We ran r2SCAN+rVV10 on a ferroelectric Pca2_1 HfO2(001) film sandwiched between Ti-terminated TiC(111) electrodes under short-circuit conditions (abrupt-interface monodomain model, film of 8 cation planes numbered in the direction P points, TiC (rock salt) epitaxially strained to the film, P vs. cubic fluorite) (remark: not checked against measurements; the film became distorted at an interface) and found that its out-of-plane polar offset Δz(cation–anion) at cation plane 2 is 0.26 Å, its out-of-plane polar offset Δz(cation–anion) at cation plane 3 is 0.27 Å, its out-of-plane polar offset Δz(cation–anion) at cation plane 4 is 0.27 Å, its out-of-plane polar offset Δz(cation–anion) at cation plane 5 is 0.27 Å, its out-of-plane polar offset Δz(cation–anion) at cation plane 6 is 0.27 Å and its out-of-plane polar offset Δz(cation–anion) at cation plane 7 is 0.18 Å. When a shorted capacitor of polar (Pca21) ZrO2 (001) between Ti-ended TiN(111) electrodes (8 cation planes thick, rock-salt TiN strained to fit the film, abrupt single-domain model, polarization counted from cubic fluorite, with 1/2 O removed and 1/2 F added for each outermost cation at its top interface, polarized toward the top interface, planes counted from the interface that the polarization points away from) is calculated with r2SCAN+rVV10 (remark: not checked against measurements), the out-of-plane polar offset Δz(cation–anion) at cation plane 2 is 0.26 Å, the out-of-plane polar offset Δz(cation–anion) at cation plane 3 is 0.27 Å, the out-of-plane polar offset Δz(cation–anion) at cation plane 4 is 0.27 Å, the out-of-plane polar offset Δz(cation–anion) at cation plane 5 is 0.28 Å, the out-of-plane polar offset Δz(cation–anion) at cation plane 6 is 0.27 Å and the out-of-plane polar offset Δz(cation–anion) at cation plane 7 is 0.26 Å.